Simulation summary

YGe in Pnma, (100) surface, 15.8 Å film by DFT-PBEsol => specific surface energy 1.7 J m⁻²
IrSbAs in P2<sub>1</sub>/c, (100) surface, 11.6 Å film by SevenNet-0 (machine-learned potential) => specific surface energy 0.7 J m⁻²
TaCu<sub>2</sub>Al in P4/mmm, (110) surface, 6.1 Å film by DFT (r2SCAN) => specific surface energy 2.0 J m⁻²
Zr<sub>5</sub>NbC<sub>6</sub> in C2/m, (010) surface, 4.9 Å film by DFT (r2SCAN) => specific surface energy 3.5 J m⁻²
Hf<sub>4</sub>AlC<sub>2</sub>Se in P-6m2, (11-20) surface, 5.0 Å film by DFT (LDA) (remark: doubtful: it includes the strain energy of another functional's geometry) => specific surface energy 2.6 J m⁻²
SrScAs in P4/nmm, (100) surface, 19.1 Å film by PET-OMat-S (machine-learned potential) => specific surface energy 0.6 J m⁻²
Pt<sub>5</sub>Al in C2/m, (100) surface, 22.9 Å film by HISS (remark: doubtful: it includes the strain energy of another functional's geometry) => specific surface energy 1.7 J m⁻²
SrNi<sub>2</sub>Ga<sub>2</sub> in I4/mmm, (101) surface, 11.5 Å film by N12 (remark: doubtful: it includes the strain energy of another functional's geometry) => specific surface energy 1.0 J m⁻²
Tm2Si2O7 in C2/m, (110) surface, 5.3 Å film by DFT (r2SCAN) (remark: not the ground state) => specific surface energy 1.2 J m⁻²
Hf<sub>4</sub>NiAl in P4/mcc, (101) surface, 4.1 Å film by DFT (r2SCAN) => specific surface energy 2.0 J m⁻²
LiBC in P63/mmc, (11-20) surface, 5.5 Å film by MACE-MPA-0 (machine-learned potential) => specific surface energy 2.7 J m⁻²
ZrNb<sub>2</sub>VN<sub>4</sub> in Imm2, (100) surface, 7.4 Å film by DFT-PBEsol => specific surface energy 2.8 J m⁻²